Q: What does ωB97M-V/C-PCM//B3LYP-D4 give for the aqueous cleavage of the Al-N bond of AlCl2(H2O)-NH2 (a cluster model of AlN) by HBr (3 further explicit waters, etchant at 1 mol/L, its parts already together, a path on which the metal first binds the new group) (remark: this method missed its lab check; includes the metal's uptake of water; the metal may hold too few waters)?
A: The Gibbs free energy of association of the separated reactants into the reactant complex at 25 °C is -53.9 kJ mol⁻¹, the ΔG of TS1 for Al-Br bond formation at 25 °C with respect to the separate reactants is -18.2 kJ mol⁻¹, the Gibbs energy with respect to the infinitely separated reactants of the intermediate with the bond intact and a new group other than water coordinated to the metal at 25 °C is -26.5 kJ mol⁻¹, the relative Gibbs energy of TS2 (Al-N cleavage and H transfer, 25 °C, separated reactants = 0) is 39.8 kJ mol⁻¹ and the Gibbs free energy of the product complex relative to the separated reactants at 25 °C is -17.7 kJ mol⁻¹.

Task: estimate the optB88-vdW//rev-vdW-DF2 result for the reaction Ru(dmpd)2* + H* → Ru(dmpd)* + Hdmpd* on Ru(10-11) (Hdmpd: 2,4-dimethyl-1,3-pentadiene, dmpd: 2,4-dimethylpentadienyl) (remark: the same calculation in rev-vdW-DF2 missed its lab check; the path may rise further; a lower path, on which other bonds change too, may exist; only an estimate, as no saddle converged).
Answer: activation barrier with respect to the separately adsorbed reactants 0.36 eV

Task: estimate the DFT-r2SCAN result for one oxygen atom introduced into the amorphous Ta50Si20N30 structure (single cell, lowest-energy site, Ta neighbors at 2.14, 2.17, 2.18 and 2.19 Å) (remark: a most stable site has a host atom moved to another place, and a lower one may have been missed; a learned potential made the glass).
Answer: q_Bader(O) -1.35 e, O partial volume (approx.) 0.4 Å³ and Δr_max over all host atoms (found for N) 3.99 angstrom

Task: estimate the PBEsol ΔSCF on r²SCAN geometries result for Sn on Hf's site next to a vacancy of O in monoclinic HfO2 (space group P21/c) (charge -2, on the O site with 3 Hf at 2.04 to 2.14 Å, atom: Sn with 4 O at 2.16 to 2.60 Å, part of the defect) (remark: such values missed their lab check, which had only other elements).
Answer: Sn 3d core-level binding energy shift relative to substitutional Sn on the Hf site in charge state 0 -2.75 eV

Task: estimate the r²SCAN+rVV10 result for a free-standing (001) film of 6 cation layers cut from tetragonal (P42/nmc) ZrO2 (indexed on a 3.6 × 3.6 × 5.2 Å cell, with 2 × (O replaced by NH) on each face per 26 Å² cell) (remark: not checked against measurements; the bare film is only metastable; sensitive to the arrangement of H).
Answer: ionisation energy change ΔIE from the bare film (bulk band-edge reference, two-face average) -1.96 eV

Q: What does ωB97M-V/SMD//B3LYP-D4 give for the Si-Si bond oxidation of Si(OH)3-Si(SiH3)(GeH3)2 (SiGe cluster model) by HO2⁻ in aqueous solution (stepwise oxidation mechanism, 3 additional explicit waters, etchant concentration 1 mol/L) (remark: this method missed its lab check)?
A: The gas-phase electronic contribution to ΔG‡ at 25 °C is 27.6 kJ mol⁻¹, the continuum solvation contribution to ΔG‡ at 25 °C is 14.2 kJ mol⁻¹, the ZPE correction to the activation free energy at 25 °C is -6.4 kJ mol⁻¹, the thermal contribution to the activation enthalpy (excluding zero-point energy) at 25 °C is 0.5 kJ mol⁻¹ and the ΔG‡ − ΔH‡ at 25 °C (entropic term, −TΔS‡) is -0.9 kJ mol⁻¹.

Q: What does r²SCAN+rVV10 give for the band of the O-H stretch of weakly hydrogen-bonded OH bonded to Si (the lower in wavenumber of 2 such; 4 modes per cell) at the reacting site after the step O-MoOCl3* + NH3 → O-MoOCl2(NH2)* + HCl (earlier: MoOCl4 binds at O-H and loses Cl as HCl) on α-cristobalite SiO2(101) with 4.9 single silanols per nm² (1.6 nm² cell) (remark: not checked against measurements; the product may have lower forms)?
A: The infrared intensity I⊥ (per cell, field perpendicular to the surface plane) is 170 km/mol.

Q: What does a mean-field microkinetic model on rev-vdW-DF2 (worse than guessing on published processes) give for the Co/Si-terminated CoSi2(110) surface dosed with Co(acac)2 and then Si2H6 during thermal ALD of CoSi2 (doses: 10 Pa for 2 s then 100 Pa for 10 s, with 5 s purges, acac: acetylacetonate) (remark: this model missed its lab check; the model has no sink for the precursor's carbon, so any that stays limits growth; no growth of CoSi2, with solid C favoured; that may be false, as this functional puts deposition too far uphill; not yet steady)?
A: The net Co deposition per ALD cycle at 100 °C is 0.00 atoms/nm² and the net Si deposition per ALD cycle at 100 °C is 0.0094 atoms/nm².

Task: estimate the LAK on r²SCAN geometries result for an O atom (bonded to 3 Ga; 3.82 Å from the defect) at interstitial H (charge -1; as H on metal; nearest metals Ga at 1.7 Å, Ga at 1.8 Å, Ga at 2.8 Å, Ga at 3.0 Å and Ga at 3.6 Å) in amorphous Ga-Zn oxide (Ga:Zn = 5:1) (remark: such values missed their lab check; a learned potential made the glass; usually not the lowest form at this charge; includes a lasting rearrangement of the glass).
Answer: electric quadrupole coupling constant C_Q of the O-17 nucleus 4.63 MHz

Q: What does PBEsol on rescaled r²SCAN geometries give for a free-standing wire, 1.33 nm across and running along [110], of intermetallic Al3Ti (space group I4/mmm) (D0₂₂ phase, 48 atoms per 1D unit cell, Al36Ti12) (remark: this method missed its lab check on elements' work functions)?
A: The electron work function is 4.08 eV.

Task: estimate the DFT-r2SCAN result for an In atom (bonded to 5 O; 3.33 Å from the defect) (the lower in shift of 2 such) at an O vacancy holding two H (charge 0; as two H on metals; the missing O was bonded to 1 In and 3 Zn; nearest metals In at 2.0 Å, Zn at 2.1 Å, Zn at 2.1 Å, Zn at 2.3 Å and In at 3.3 Å) in amorphous In-Zn-O with In:Zn = 1:3 (remark: not checked against measurements; a learned potential made the glass; with the core hole its sign may differ).
Answer: In 1s binding energy shift in the initial-state approximation, relative to the In mean in the pristine film 0.22 eV and change in the atom's initial-state In 1s binding energy on introducing the defect 0.07 eV

Task: estimate the rev-vdW-DF2 result for the band of the symmetric C-H stretch of CH3 bonded to C (2 modes per cell) at the reacting site after the step Ru(dmbd)(CO)3 → Ru(dmbd)(CO)2* + CO* (dmbd = 2,3-dimethylbutadiene) on bare W(110) (1.1 nm² cell) (remark: not checked against measurements; the product may have lower forms).
Answer: infrared intensity I⊥ (per cell, field perpendicular to the surface plane) 3.6 km/mol

Task: estimate the PBEsol on r²SCAN geometries result for vacancy-assisted In migration in ZrC (zirconium carbide) (space group Fm-3m) (occupying the C lattice site, associated with a missing C atom) (remark: not checked against measurements).
Answer: binding energy of the solute–vacancy pair (positive values mean binding) 0.11 eV

Q: What does r²SCAN+rVV10 give for the ligand transfer F* + BI3 → I* + BFI2, which hands I to a top Zn atom (originally bonded to 4 F and 1 O) on fluorinated ZnO(10-10) in the wurtzite structure, 11.9×10¹⁴ F/cm² (1.34 nm² slab cell) (remark: the product has a lower form; the surface is metastable, as it has a lower form)?
A: The bond distance of the new I–Zn bond in the final state is 2.69 angstrom.

Q: What does TASK on r²SCAN geometries give for MgZnO2 (Pmc21) with Mo on 3.12% of the Zn sites (6.6×10²⁰ cm⁻³) (ordered alloy, periodic array of neutral dopants, at the undoped r2SCAN lattice, site symmetry 1, no spin-orbit coupling) (remark: not checked against measurements; another form is close in energy, and other methods may prefer it; its carriers are neither clearly free nor bound)?
A: The spin magnetic moment per dopant atom is 3.45 μB, the on-site magnetic moment of molybdenum is 2.71 μB and the magnetic moment on the nearest neighbors of Mo is 0.11 μB.

Task: estimate the rev-vdW-DF2 result for SiH3SiH2SiH2 adsorbed on the Si-terminated NbSi2(10-12) surface pre-covered by 9.1 Cl nm⁻² (slab cell with a surface area of 1.53 nm²) (remark: this method missed its lab check on clean surfaces; the surface itself rearranges; the layer rearranges into a higher form than its reference, and a lower one may exist; the layer has a lower arrangement that the search missed; the search may have missed a lower arrangement of the layer; may include a further rebuilding of the surface).
Answer: formation energy relative to SiH4(g) and H2(g) -0.84 eV